First-principles data

[r²SCAN+rVV10] ZnSiO3 (010)/RbO (011) stack: work of separation = 0.603 J/m², shortest distance across = 1.93 Å, interface dipole = 2.20 eV
[r²SCAN+rVV10 with HSE06 band edges] MoSe2 on BiBrTe (remark: this method failed a lab check: barrier for holes): hole barrier from the lower sheet into the upper = -0.295 eV
[r²SCAN+rVV10] CoSi2 (111)/AgGaS2 (110) stack: shortest distance across = 2.27 Å, interface dipole = 0.554 eV
[r²SCAN] ZrSi2O6(110) slab (C2/c, monoclinic): surface energy = 0.96 J/m²
[r²SCAN+rVV10] Pt2Si (101)/Y2SiO5 (10-1) stack: shortest distance across = 1.74 Å, interface dipole = 0.644 eV
[r²SCAN+rVV10 with HSE06 band edges] Fm-3m Pd(100) on I4/mmm Cs2HgO2(001) (remark: this method failed a lab check: a barrier's change between two metals on one substrate): electron barrier = 2.64 eV, hole barrier = 0.764 eV
[r²SCAN with HSE06 band edges] Fe in contact with BAs (001) (remark: this method failed a lab check: a barrier's change between two contacts on one III–V crystal; this method failed a lab check: a barrier's change between two nitrides or other such compounds on Si or Ge): electron barrier = 1.13 eV, hole barrier = 0.635 eV
[HSE06 with spin–orbit coupling] Cd0.4375Mg0.5625S0.9375Se0.0625/Zn0.5Cd0.5S0.125Se0.625Te0.25 heterojunction, (110) orientation, at the in-plane lattice constant of InP: electron barrier from the first layer into the second = -0.279 eV, hole barrier from the first layer into the second = -1.21 eV, computed first layer's gap = 2.94 eV, computed second layer's gap = 1.45 eV
[r²SCAN+rVV10] Ta (111)/K3Sb (10-10) stack: shortest distance across = 2.95 Å, interface dipole = 2.25 eV
[r²SCAN+rVV10] Pbcn FeAl3Si2(001) on I-42m Cu2CdGeSe4(001): shortest distance across = 2.33 Å, interface dipole = 0.768 eV
[r²SCAN+rVV10] YSe (100)/InP (110) stack: shortest distance across = 2.78 Å, interface dipole = -1.98 eV
[r²SCAN+rVV10] PrHg (110)/BaF2 (111) stack (remark: this method failed a lab check: work of separation): work of separation = 0.769 J/m²
[r²SCAN+rVV10] ZrSe2/MoxW1−xS2 (x = 0.75) bilayer: binding energy = 15.6 meV/Å², spacing = 3.41 Å, interface dipole = 0.0289 eV
[r²SCAN] CaMg5Bi4 (P-3m1): shear modulus = 20 GPa, Young's modulus = 51 GPa
[r²SCAN+rVV10 with HSE06 band edges] Im-3m W(100) on P-3m1 HfS2(0001), fit 2 (remark: this method failed a lab check: a barrier's change between two metals on one substrate): electron barrier = 0.243 eV, hole barrier = 1.60 eV
[r²SCAN+rVV10 with HSE06 band edges] As2O5 (100)/cubic ZnS (100) junction: valence offset (film less substrate) = -2.10 eV, conduction offset (film less substrate) = -1.71 eV